Simulation summary

Hf2N7Zr5 (space group C2/m, monoclinic), C2/m order with 38% unlike pairs by r2SCAN -> DOS within ~0.4 eV of EF 0.308 states/eV per atom
CoGeNi3Si3 (space group Pm, monoclinic), at 3 GPa by PBEsol -> V/N 11.8 Å³ per atom
Fe2O14P4Sr (space group P-1, triclinic), +3% biaxial strain in the (001) plane, other dimensions held by rSCAN (remark: not the ground state) -> magnetization M 0.48 Bohr magnetons per atom
BaO6PbRu2 (space group I-42m, tetragonal) by LDA -> magnetization M 0.27 Bohr magnetons per atom
O6TiY3 (space group P-62m, hexagonal), +2% biaxial strain in the (0001) plane, other dimensions held by r2SCAN+rVV10 -> DOS within ~0.2 eV of EF 0.406 states/eV per atom, spin polarization P close to the Fermi level 78.75 %, largest local spin magnetic moment μ_spin 0.678 μ_B
ordered Hg0.5Zn0.5S0.5Se0.5 (space group P3m1, trigonal), -0.5% biaxial strain in the (11-20) plane by vdW-DF-C09 -> E_strained − E_unstrained 0.295 meV per atom, mean in-plane stress (negative in compression) -0.379 GPa
ordered In1.5Al0.5O3 (space group R3, rhombohedral) by SevenNet-0 (machine-learned potential) -> bulk modulus B 160 GPa
ordered SnS0.5Se0.5 (space group Pmn21, orthorhombic) by GW (G0W0@PBE) -> theoretical smallest direct gap 1.319 eV
Ni9SbSn2 (space group I4/mmm, tetragonal), -1.5% uniaxial strain along [100] by PBE -> E_strained − E_unstrained 1.119 meV per atom, uniaxial stress (tension positive) -1.766 GPa
Cs2LiLaI6 (space group Fm-3m) by PBE0@PBE (remark: doubtful: the result may have an error that comes from the set-up or the analysis) -> theoretical smallest direct gap 7.038 eV
Ta2Cr3CN4 (space group Amm2), on the lattice of Ta2Nb3CN4 by PBEsol -> mean nearest-neighbour distance 2.172 Å, average of the 6 shortest interatomic distances from the Cr site 2.215 Å
MgO3Zn2 (space group Imm2, orthorhombic) by PBE -> maximum first-shell O–neighbour separation r_max 2.010 Å